Simulation summary

* W3Mo5N8 (Cm), V substituting for W (site 1 of 3), 1 in 6: DFT-PBE N(E) within ~0.4 eV of EF 0.428 states/eV per atom
* PbSiGe2 (P-4m2), neutral Ge interstitial, 32-atom cell: DFT-PBEsol (remark: doubtful: the cells may differ in a second way, such as a distortion that only some of them made, so their differences needn't come from the stated change) maximum atomic displacement in the host lattice 0.846 Å
* tetragonal Sn2TiGeSe8 (P-4, #81): PBEsol0 calculated largest gap near EF 2.421 eV, calculated E_gap (HOMO-LUMO) 2.421 eV
* rhombohedral Sb (R-3m), (11-20) surface, 10.9 Å film: revPBE+D3(BJ) (remark: doubtful: it includes the strain energy of another functional's geometry) E_surf 0.83 J m⁻²